DFT results

gaseous SnH3Br⁻ (doublet, anion of: bromotrihydridotin) was studied in ωB97X-D3(BJ), where its largest H-Sn-H angle equals 103 degrees.
Within ωB97X-D3(BJ), gaseous SnH3(tBu)⁻ (doublet, anion of: (tert-butyl)trihydridotin) (remark: the ion is at best metastable) is found to have a largest H-Sn-H angle of 101 degrees.